DFT results

[r2SCAN+rVV10] CaMgGe (Pnma, No. 62): average volume per atom = 22.9 Å³ per atom
[SevenNet-l3i5 (machine-learned potential)] γ-SrRh2As2: average volume per atom = 20.4 Å³ per atom
[r²SCAN] NbMo3Cu2Al6 (P3m1, No. 156): average volume per atom = 14.2 Å³ per atom
[BEEF-vdW] BaSrIr2O6 (P3m1, No. 156): average volume per atom = 15.2 Å³ per atom
[EAM (force field)] mu-Ta7Ni6: average volume per atom = 14.2 Å³ per atom
[HSE06] MgIn2Se4 (I-42m, No. 121): average volume per atom = 28.9 Å³ per atom
[r2SCAN+rVV10] Cr3Mn4 (I4/mmm, No. 139): average volume per atom = 10.8 Å³ per atom
[MACE-MPA-0 (machine-learned potential)] Hf3Ta4TiSi4 (Amm2, No. 38): average volume per atom = 17.0 Å³ per atom